Simulation summary

According to rev-vdW-DF2, Ru(cyclo[C(C(CH3)2)CHCHC(CH3)CHCH]) adsorbed on Ru(10-11) (remark: this method missed its lab check) has a formation energy, ΔE_form, using solid Ru, CH4 gas and H2 gas as references of 6.73 eV.